DFT results

Within r²SCAN, TaIrZn in P-62m is found to have a Fermi-level DOS projected onto Ta 5d orbitals (per eV per Ta atom) of 1.17, a Fermi-level DOS projected onto Ir 5d orbitals (per eV per Ir atom) of 0.43 and a Fermi-level DOS projected onto Zn 3d orbitals (per eV per Zn atom) of 0.021.
HfRh2Au in P4/mmm was studied in r²SCAN, where its Fermi-level DOS projected onto Hf 5d orbitals (per eV per Hf atom) equals 0.17, its Fermi-level DOS projected onto Rh 4d orbitals (per eV per Rh atom) equals 0.99 and its Fermi-level DOS projected onto Au 5d orbitals (per eV per Au atom) equals 0.29.
the Hf-Ag-Au compound HfAgAu$_6$ in C2/m, #12 was studied in r²SCAN, where its Fermi-level DOS projected onto Hf 5d orbitals (per eV per Hf atom) equals 1.04, its Fermi-level DOS projected onto Ag 4d orbitals (per eV per Ag atom) equals 0.048 and its Fermi-level DOS projected onto Au 5d orbitals (per eV per Au atom) equals 0.091.
Within r²SCAN, UGa3 in Pm-3m is found to have a Fermi-level DOS projected onto U 6d orbitals (per eV per U atom) of 0.39, a Fermi-level DOS projected onto U 5f orbitals (per eV per U atom) of 0.67, a Fermi-level DOS projected onto Ga 4s orbitals (per eV per Ga atom) of 0.019 and a Fermi-level DOS projected onto Ga 4p orbitals (per eV per Ga atom) of 0.16.
the V-Pt compound V$_{15}$Pt in Pm$\bar{3}$m, #221 was studied in r²SCAN, where its Fermi-level DOS projected onto V 3d orbitals (per eV per V atom) equals 1.17 and its Fermi-level DOS projected onto Pt 5d orbitals (per eV per Pt atom) equals 0.23.
Within r²SCAN, CaSi in Cmcm is found to have a Fermi-level DOS projected onto Ca 3d orbitals (per eV per Ca atom) of 0.45 and a Fermi-level DOS projected onto Si 3p orbitals (per eV per Si atom) of 0.25.
Within r²SCAN, Au in I4/mmm, #139 is found to have a Fermi-level DOS projected onto Au 5d orbitals (per eV per Au atom) of 0.085.
Within r²SCAN, the La-Mg-Cu compound LaMgCu$_{17}$ in R3m, #160 is found to have a Fermi-level DOS projected onto La 5d orbitals (per eV per La atom) of 0.65, a Fermi-level DOS projected onto La 4f orbitals (per eV per La atom) of 0.085 and a Fermi-level DOS projected onto Cu 3d orbitals (per eV per Cu atom) of 0.086.